At the HSE12 level, Ba2HfO4 [Pbam] shows a transverse elastic wave velocity in the polycrystal of 2.508 km s⁻¹ and a Debye temperature (elastic) of 326.8 K.
According to r²SCAN, Al2B3N5 [R3m] (at 10 GPa) has a lowest ω<sub>opt</sub>(Γ) (< 0 if imaginary) of 145.4 1/cm, a directionally averaged lattice thermal conductivity κ<sub>L</sub> at 300 K of 108.3 W/mK, a lattice thermal conductivity perpendicular to the c axis at 300 K of 134.3 W/mK and an isotropic average of the lattice thermal conductivity tensor at 300 K in the absence of isotopic disorder of 114.1 W/mK.